First-principles data

crystal  space group  system  theory  quadrupole coupling eQVzz/h of ⁶⁹Ga [MHz]  net spin on the atom (in its Voronoi cell) [electrons]
β-Ga2O3  C2/m  zinc–chlorine defect pair (Zn_Ga–Cl_O), charge +1, spin 1/2, on the Ga site with 4 O at a mean 1.84 Å and the O site with 3 Ga at a mean 1.91 Å, about C1 symmetry, nucleus: Ga with 4 O at 1.82 to 1.90 Å, 1.9 Å from the atom with the most spin  PBEsol on HSE06 geometries  24.2  -0.002
wurtzite GaN  -  manganese–indium defect pair (Mn_Ga–In_Ga), charge +1, spin 3/2, about C1 symmetry, nucleus: Ga with 4 N at 1.92 to 1.95 Å, 3.26 Å from the atom with the most spin  r2SCAN on HSE06 geometries  10.6  0.015